Cs2Li2TiO4 (P-1, #2) by HSE06 hybrid DFT -> theoretical max. energy gap near E_F 5.492 eV, theoretical energy separation between the highest filled and lowest empty states 5.492 eV
Rb2PtH6 (Fm-3m, #225), neutral vacancy on the platinum sublattice, periodic cell with 36 atoms by DD-RSH-CAM -> theoretical max. energy gap near E_F 4.742 eV, theoretical energy separation between the highest filled and lowest empty states 4.742 eV